Simulation summary

Within ωB97X-D3(BJ), gaseous MoF4(NH2)⁻ (triplet, anion of: amidotetrafluoromolybdenum) is found to have a net atomic charge of molybdenum in the Hirshfeld scheme of 0.69 e, a lowest F Hirshfeld atomic charge of -0.42 e, a most positive stockholder (Hirshfeld) charge of any F atom of -0.34 e, a stockholder (Hirshfeld) charge on the amido ligand of -0.18 e, a Hirshfeld spin population ρ_spin(Mo) of 1.67 and a lowest Hirshfeld spin population among the fluorine atoms of 0.05.

Within PBEsol ΔSCF on r2SCAN+rVV10 geometries, a surface Mo atom (bonded to 10 Mo, and to Si of the adsorbate; 0.1 Å above the adsorbate-free surface's top heavy atom) beside reacted SiHCl3 (split into SiH (on Mo) and 3 × Cl (on Mo)) on bare Mo(110) (coverage 0.89 per nm²) (remark: its lab check passed, but had no case like this; other products may be lower) is found to have a Mo 3d5/2 core-level binding energy relative to E_F (calibrated against one experimental peak) of 227.74 eV and an E_B(Mo 3d5/2) − E_B(substrate Mo 3d5/2) of -0.16 eV.

the aqueous conversion of [FeF2(H2O)4] (octahedral, quintet) to [FeF2(H2O)3] (square pyramidal, quintet) (balanced by liquid water) was studied in ωB97M-V/SMD//B3LYP-D4 with no outer waters (remark: not checked against measurements), where its standard Gibbs energy change at 25 °C equals 2.8 kJ/mol.

The reaction HfCp(OMe)3 → Hf(OMe)3* + C5H5* (HfCp(OMe)3 = (cyclopentadienyl)trimethoxohafnium) on pristine Cu(111) (simulation cell cross-section 0.88 nm²) was studied in optB88-vdW//r2SCAN+rVV10 (remark: r2SCAN+rVV10 missed its lab check on barriers; crowded by its periodic images), where its activation barrier from the adsorbed state equals 0.84 eV and its ΔE‡ relative to the separated reactants equals -0.21 eV.

C2/m β-Ga2O3 with 1.67% Sc substitution on the Ga sublattice (6.3×10²⁰ dopants/cm³) (ordered array of neutral impurities, 6 nearest-neighbor O, pure host's r2SCAN lattice, spin-orbit coupling neglected) was studied in TASK on r2SCAN geometries (remark: not checked against measurements), where its centre of the Sc d level in the conduction band measured from the top of the valence band equals 6.57 eV, its energy above the valence band edge of the bottom of the conduction-band Sc d level equals 6.34 eV, its top of the Sc d states in the conduction band, measured from the valence band maximum equals 6.93 eV, its occupancy of the Sc d level in the conduction band equals 0.0 % and its weight on the Sc site of the Sc d level in the CB equals 69 %.

SrMgIn3 in I-4m2 (r2SCAN structure) was studied in DFT (PBEsol), where its a-axis ρ₀λ figure of merit in the constant-mean-free-path approximation equals 20.1 ×10⁻¹⁶ Ω m², its resistivity–mean free path product for transport along c, constant-λ approximation equals 39.2 ×10⁻¹⁶ Ω m² and its product of bulk resistivity and electron mean free path ρ_0λ (constant λ, conductivity averaged over directions) equals 24.0 ×10⁻¹⁶ Ω m².

a free-standing (110) slab of polar orthorhombic (Pca21) ZrO2 with 16 cation layers (bulk polarization along c, pristine surfaces) was studied in r2SCAN+rVV10 (remark: not checked against measurements), where its mean bond length of surface oxygen with 2 cation neighbours equals 2.01 angstrom, its average q_Bader of surface O bound to 2 cations equals -1.26 e, its mean bond length of surface oxygen with 3 cation neighbours equals 2.12 angstrom and its average q_Bader of surface O bound to 3 cations equals -1.32 e.

Within optB88-vdW//rev-vdW-DF2, the reaction H2* → 2 H* on Al/Sc-terminated Al3Sc(111) precovered with 10.3 H per nm² (cell cross-section 1.16 nm^2) (remark: not checked against measurements) is found to have a reaction energy relative to isolated adsorbed species, without coadsorbate interactions of -0.15 eV.

Within ωB97M-V/SMD//B3LYP-D4, the aqueous cleavage of the Si-O bond of Si(OH)3-OSO2OH (a cluster model of SiO2 in sulfuric acid) by H3PO4 (3 further explicit waters, etchant at 1 mol/L, associative path) (remark: this method missed its lab check; the change with temperature is unreliable) is found to have a Gibbs energy of activation at 80 °C taken as the largest increase from the reactants or any preceding minimum of 37.1 kJ/mol, a decadic logarithm of the Eyring–Polanyi rate per bond in s⁻¹ at 80 °C with etchant at 1 mol dm⁻³ of 7.4, a Gibbs energy of activation at 160 °C taken as the largest increase from the reactants or any preceding minimum of 44.6 kJ/mol and a decadic logarithm of the Eyring–Polanyi rate per bond in s⁻¹ at 160 °C with etchant at 1 mol dm⁻³ of 7.6.

Within PBEsol ΔSCF on r2SCAN geometries, interstitial N next to interstitial N in monoclinic HfO2 in P21/c (charge +2, on the O site with 3 Hf at 2.04 to 2.14 Å, atom: N with 1 N at 1.22 Å, 1 O at 1.36 Å and 3 Hf at 2.30 to 2.95 Å, part of the defect) (remark: such values missed their lab check) is found to have a N 1s BE shift referenced to the nitrogen-on-oxygen defect with charge -1 of 7.18 eV.

the gas-phase dissociative ionization e⁻ + AlH(SiMe3) → Al(SiMe3) + H⁺ + 2 e⁻ was studied in CCSD(T)//ωB97X-D3(BJ) (remark: not checked against measurements), where its thermodynamic threshold energy at 0 K equals 15.88 eV.

the reaction of gaseous TiI4 with 4/3 Si3H8(g) to give solid TiSi2, 2 SiI2(g) and 16/3 H2(g) was studied in ωB97M-V with measured sublimation enthalpies and rev-vdW-DF2's formation energy of the solid (remark: this method missed its lab check), where its change in enthalpy on reaction, ΔH, at 298 K equals 0.94 eV.